Computed values

At the r²SCAN level, the H-vacancy pair (Hᵢ–Va(Ga)) in monoclinic gallium sesquioxide (charge -2, on the Ga site with 4 O at 1.84 to 1.87 Å, the Ga site with 4 O at 1.84 to 1.87 Å and the Ga site with 4 O at 1.84 to 1.87 Å, atom: Ga with 6 O at 1.94 to 2.02 Å, part of the defect) shows a Bader charge of Ga (ground state) of 1.99 e.